First-principles data

crystal & symmetry & functional & result \\
\hline
Tl2BeGeTe4 & I-42m, No. 121 & r²SCAN shifted to the HSE06 gap with spin–orbit coupling & zero-frequency electronic refractive index 3.62; high-frequency relative permittivity 13.1; optical constant n at 589 nm 3.91; double refraction at long wavelengths 0.196; birefringence (λ = 589 nm) 0.832; E_onset (direct absorption, α = 1/μm) 1.00 eV \\
K4CdPu3O12 & Im-3m, No. 229 & r²SCAN+U & E_above_hull 20 meV per atom; mass density 6.49 g/cc \\
CaRhSn & Pnma, No. 62 & DFT-r2SCAN & volume-normalized absorption cross section of a small nanosphere in water (400–700 nm) 25 μm²/μm³; volume-normalized absorption cross section of a small nanosphere in water (700–1350 nm) 6.4 μm²/μm³ \\
Ag3Au6In & P21/m & DFT-r2SCAN & occupation n_5p per In atom 2.4; E_F-referenced center of mass of the occupied In 5p partial DOS -4.39 eV \\
PtInF6 & P-1, No. 2 & DFT-r2SCAN & E_above_hull 71 meV per atom; energy of cohesion 3.69 eV atom⁻¹; mass density 6.35 g/cc; SOC-corrected formation energy -2.034 eV atom⁻¹ \\
AuP2 & Cmmm, No. 65 & DFT-r2SCAN & CIELAB lightness 71; redness (a*) 3; CIELAB b* 9; chroma C* 10 \\
AgZn6In & Pmm2, No. 25 & DFT-r2SCAN & formation energy from the elements 0.06 eV atom⁻¹ \\
C17H13AgClN3O4S & P-1, No. 2 & r²SCAN+rVV10 & bulk modulus 24 GPa \\
Ta6NbRu & I4/mmm & DFT-r2SCAN & density of states at the Fermi level with spin-orbit coupling 0.86 per eV per atom; E_coh (SOC) 7.37 eV atom⁻¹ \\
BaCaNiF6 & P-31c, No. 163 & r²SCAN+U shifted to the HSE06 gap & E_onset (direct absorption, α = 1/μm) 8.10 eV; calculated excess of the optical onset over the energy gap 1.50 eV; E_onset (direct absorption, α = 10/μm) 8.29 eV; direct absorption coefficient at 589 nm 0.00 per μm; ideal solar cell efficiency for a 0.5 μm thick absorber with direct absorption only 0.0 % \\
Np3Si2 & P4/mbm, No. 127 & DFT-r2SCAN & d_NN(Si–Si) 2.40 Å; d_NN(Np–Si) 3.05 Å \\
K2BaHgAs2 & Pmc21 & r²SCAN+rVV10 & occupation n_3p per K atom 6.0; E_F-referenced center of mass of the occupied K 3p partial DOS -15.11 eV; occupation n_5p per Ba atom 6.0; E_F-referenced center of mass of the occupied Ba 5p partial DOS -13.29 eV; occupation n_5d per Hg atom 9.9; E_F-referenced center of mass of the occupied Hg 5d partial DOS -7.27 eV \\